Benchmark for Ag2SiS3 (P21/c)

### Density
| source | value | notes |
|---|---|---|
| lab | 4.3988 g/cm³ | monoclinic, calculated from X-ray cell |
| r2SCANh | 4.37 g/cm³ | calculated |
| r2SCAN+D4 | 4.48 g/cm³ | calculated |
| GGA-PBEsol | 4.584 g/cm³ | calculated |
| HSE | 4.25 g/cm³ | calculated |
| r²SCAN | 4.38 g/cm³ | calculated |
| r2SCAN+rVV10 | 4.49 g/cm³ | calculated |